Simulation summary

Compound & Space group & System & Theory & Remark & Result \\
\hline
InSbS3 & Pnma & self-trapped hole & r²SCAN+rVV10 & no self-trapped carrier was found & trapping energy 0.00 eV \\
AgMgAsO4 & I-4 & self-trapped hole & r2SCAN & - & trapping energy 0.86 eV; level above valence band 1.85 eV; distortion energy 0.99 eV; hopping barrier 0.35 eV \\
C2H9BKN & P21/c & self-trapped electron & r²SCAN+rVV10 & no self-trapped carrier was found & trapping energy 0.00 eV \\
CoMgBO$_4$ & #62 & self-trapped hole polaron & r2SCAN & - & trapping energy 0.47 eV; level above valence band 1.01 eV; distortion energy 0.54 eV; hopping barrier 0.11 eV \\
GaBiTeO$_6$ & #149 & self-trapped hole polaron & r2SCAN & no self-trapped carrier was found & trapping energy 0.00 eV \\
alpha-Mg3Bi2 & P-3m1 & self-trapped hole & r²SCAN+rVV10 & no self-trapped carrier was found & trapping energy 0.00 eV \\
Sr$_2$Ge$_2$Se$_5$ & #14 & electron self-trapping & r²SCAN+rVV10 & no self-trapped carrier was found & trapping energy 0.00 eV \\
ZnSrF$_4$ & #88 & electron self-trapping & r2SCAN & - & trapping energy 0.64 eV; level below conduction band 3.27 eV; distortion energy 2.63 eV \\
NaCsTe & #129 & self-trapped hole polaron & r²SCAN+rVV10 & - & trapping energy 0.08 eV; level above valence band 0.43 eV; distortion energy 0.35 eV \\
Al$_6$Ca$_4$O$_{13}$ & #217 & self-trapped hole polaron & r2SCAN & - & trapping energy 1.01 eV; level above valence band 2.11 eV; distortion energy 1.10 eV \\
GeAt$_4$O$_{12}$ & #2 & electron self-trapping & r2SCAN & - & trapping energy 0.60 eV; level below conduction band 2.06 eV; distortion energy 1.46 eV; hopping barrier 0.50 eV \\
RuFeTiSi & #216 & self-trapped hole polaron & r2SCAN & no self-trapped carrier was found & trapping energy 0.00 eV \\
HgBaSe$_2$ & #26 & electron self-trapping & r²SCAN+rVV10 & no self-trapped carrier was found & trapping energy 0.00 eV \\
Ga$_2$SrAs$_2$O$_7$ & #155 & electron self-trapping & r2SCAN & The perfect crystal gains by a distortion that a defect or a carrier set off in another calculation, so it is probably unstable at 0 K, and these numbers are for the undistorted form & trapping energy 0.95 eV; level below conduction band 2.90 eV; distortion energy 1.95 eV; hopping barrier 0.27 eV \\
clinopyroxene MgGeO$_3$ & - & self-trapped hole polaron & r2SCAN & - & trapping energy 0.70 eV; level above valence band 2.00 eV; distortion energy 1.30 eV \\
ordered Cd$_{0.2}$Zn$_{0.8}$Se$_{0.8}$S$_{0.2}$ & #44 & self-trapped hole polaron & r2SCAN & no self-trapped carrier was found & trapping energy 0.00 eV \\
Pr$_3$Rb$_3$P$_4$S$_{16}$ & #2 & self-trapped hole polaron & r²SCAN+rVV10 & - & trapping energy 0.24 eV; level above valence band 0.91 eV; distortion energy 0.67 eV \\
GaBiCa$_2$O$_6$ & #14 & electron self-trapping & r2SCAN & no self-trapped carrier was found & trapping energy 0.00 eV \\
AgBiCr2O8 & I-4 & self-trapped hole & r2SCAN & By its imaginary polar vibration the perfect crystal would distort at 0 K, and these numbers are for the undistorted form & trapping energy 0.42 eV; level above valence band 1.00 eV; distortion energy 0.58 eV; hopping barrier 0.15 eV \\
TiSrO$_3$ & #99 & electron self-trapping & r2SCAN & By its imaginary polar vibration the perfect crystal would distort at 0 K, and these numbers are for the undistorted form; no self-trapped carrier was found & trapping energy 0.00 eV \\
GaMg$_2$AgTe$_4$ & #121 & electron self-trapping & r²SCAN+rVV10 & no self-trapped carrier was found & trapping energy 0.00 eV \\
Nb$_2$O$_5$ & #1 & electron self-trapping & r2SCAN & no self-trapped carrier was found & trapping energy 0.00 eV \\
K$_3$P$_6$N$_{11}$ & #213 & electron self-trapping & r2SCAN & - & trapping energy 0.09 eV; level below conduction band 2.55 eV; distortion energy 2.46 eV \\
BiAgS$_2$ & #166 & self-trapped hole polaron & r2SCAN & no self-trapped carrier was found & trapping energy 0.00 eV \\